DFT results

HgLi8 in No. 162, O interstitial / r2SCAN / O binding energy (one added atom): 5.58 eV / effective volume of one added oxygen atom: 0.8 Å³ / change in total magnetic moment of the cell on adding one O atom: 0.00 μ_B